DFT results

Cs2SiTe2Se (space group C2/m) was studied in r²SCAN+rVV10, where its occupied Te 5p band centre relative to the VBM equals -1.01 eV, its n(Se 4p) per atom summed over filled states equals 4.6 and its occupied Se 4p band centre relative to the VBM equals -2.69 eV.
Within r²SCAN+rVV10, CsAuUS3 (space group Cmcm) is found to have an occupied U 5f band centre relative to the VBM of -0.77 eV, a n(S 3p) per atom summed over filled states of 4.6 and an occupied S 3p band centre relative to the VBM of -3.22 eV.
Within DFT-r2SCAN, AgBiPdS3 (space group P2_12_12_1) is found to have an occupied Pd 4d band centre relative to the VBM of -2.84 eV, a n(S 3p) per atom summed over filled states of 4.6 and an occupied S 3p band centre relative to the VBM of -3.15 eV.
Within r²SCAN+rVV10, Mg2PbBi2 (space group P-3m1) is found to have an occupied Bi 6p band centre relative to the VBM of -1.97 eV.
Rb5PaSe5 (space group C2/m) was studied in r²SCAN+rVV10, where its occupied Se 4p band centre relative to the VBM equals -1.02 eV.
ZnSiAsP (space group I2_12_12_1) was studied in DFT-r2SCAN, where its occupied As 4p band centre relative to the VBM equals -2.96 eV, its n(P 3p) per atom summed over filled states equals 4.1 and its occupied P 3p band centre relative to the VBM equals -3.33 eV.
NaAgSnCl6 (space group P-31c) was studied in r²SCAN+rVV10, where its occupied Cl 3p band centre relative to the VBM equals -2.26 eV.
Tl2Cr2GeS6 (space group C2/m) was studied in DFT-r2SCAN, where its occupied Ge 4s band centre relative to the VBM equals -9.43 eV, its n(Ge 4p) per atom summed over filled states equals 2.2, its n(S 3p) per atom summed over filled states equals 4.6 and its occupied S 3p band centre relative to the VBM equals -2.84 eV.
Within r²SCAN+rVV10, Ag2PbSeS (space group I4cm) is found to have an occupied Se 4p band centre relative to the VBM of -2.46 eV, a n(S 3p) per atom summed over filled states of 4.9 and an occupied S 3p band centre relative to the VBM of -3.15 eV.
Within DFT-r2SCAN, SrCeCuSeS2 (space group Cmcm) is found to have an occupied Se 4p band centre relative to the VBM of -3.65 eV, a n(S 3p) per atom summed over filled states of 4.9 and an occupied S 3p band centre relative to the VBM of -3.52 eV.
Within r²SCAN+rVV10, Cs2PaSeI5 (space group I4mm) is found to have an occupied Se 4p band centre relative to the VBM of -0.62 eV, a n(I 5p) per atom summed over filled states of 5.3 and an occupied I 5p band centre relative to the VBM of -1.76 eV.
TlCuMnSe2 (space group I-4m2) was studied in DFT-r2SCAN, where its occupied Mn 3d band centre relative to the VBM equals -2.72 eV, its n(Se 4p) per atom summed over filled states equals 4.8 and its occupied Se 4p band centre relative to the VBM equals -3.13 eV.